Calculated properties

We ran DFT (PBEsol) on a neutral Sn-on-Si antisite (site 1 of 2) in Sn3Si2 [Imma] (30-atom cell) and found that its density of states within about 0.4 eV of the Fermi level is 0.121 states/eV per atom. We ran DFT (PBEsol) on Cu9Co2Sb [No. 164] (remark: not the ground state) and found that its energy of formation is 0.17 eV/atom. When neutral antisite Ta on the Ir sublattice (next to 6 Co, 2 Ir, 2 Ta and 2 Ti) in TiTaIr2Co4 [No. 25] (32-atom cell, chemical potentials of the pure elements) is calculated with HSE06 hybrid DFT (remark: doubtful: it includes the strain energy of another functional's geometry), the defect formation energy is 1.21 eV. When RuPtAl4 [R-3m] is calculated with PBEsol+DMFT, the largest lasting moment of a d shell in the paramagnet is 0.031 μB and the largest instantaneous moment of a d shell is 1.340 μB. When Sb substituting for Te in Zn3S2Te [No. 186] (substituted fraction x = 1/6) is calculated with r²SCAN+D3(BJ)-ATM (remark: doubtful), the calculated widest gap near the Fermi level is 0.252 eV. When Sc2N (001) [No. 141] (thickness t = 9.5 Å) is calculated with DFT-LDA, the density of states within about 0.2 eV of the Fermi level is 0.971 states/eV per atom. We ran DFT (PBEsol) on Ag substituting for Pt (next to 2 Co, 4 Fe, 2 Ni and 4 Pt) in Fe4Co2Pt5Ni5 [No. 38] (substituted fraction x = 1/10) and found that its substitution energy is 1.15 eV. We ran DFT (PBEsol) on a neutral vacancy on the O sublattice (site 4 of 5) in NbTi5O12 [No. 12] (36-atom cell, chemical potentials of the pure elements) and found that its defect formation energy is 5.05 eV. When In substituting for Al in V6AlSn [Pm-3] (1 in 4) is calculated with HISS, the density of states within about 0.4 eV of the Fermi level is 0.659 states/eV per atom. When Ba2SrCaS4 [No. 10] is calculated with HSE06 hybrid DFT, the lattice constant a is 7.512 Å, the lattice constant b is 4.338 Å, the lattice constant c is 7.540 Å and the β of the conventional cell is 109.4 °. We ran optPBE-vdW on an ultrathin sheet of Hf4ZrS8Te2 and found that its ionization energy is 5.26 eV. When the (100) surface of Ca2HfO4 [Pbam] (11.4 Å film) is calculated with HSE06 hybrid DFT, the mean distance to the nearest neighbour is 2.131 Å, the distance between the film's outermost nuclei is 10.76 Å and the shortest distance between two atoms is 1.950 Å. When calcium nitride fluoride (001) [No. 227] (thickness t = 7.4 Å) is calculated with r2SCAN meta-GGA, the ionization energy is 2.95 eV. We ran mBEEF on MoPt3 (100) [No. 139] (thickness t = 3.9 Å) and found that its density of states within about 0.2 eV of the Fermi level is 0.979 states/eV per atom. We ran HSE06 hybrid DFT on rubidium hexachlorotellurate (101) [No. 87] (thickness t = 17.7 Å) and found that its mean distance to the nearest neighbour is 2.737 Å, its distance between the film's outermost nuclei is 15.09 Å and its shortest distance between two atoms is 2.516 Å. We ran HSE06 hybrid DFT on bismuth tungstate [No. 41] and found that its calculated band gap is 3.07 eV.